DFT results

| compound | system | theory | remark | integrated IR absorption intensity per cell, polarised along the surface normal [km/mol] |
|---|---|---|---|---|
| amorphous SiO₂ with 4.1 OH/nm² | band of the bend of OH bonded to Si (the highest in wavenumber of 3 such; one mode per cell) at the reacting site before the step O-H* + SiH3(NiPr2) → O-SiH3* + HNiPr2, 1.5 nm² surface cell | PBEsol | not checked against measurements; one small patch, and a learned potential made the glass | 21 |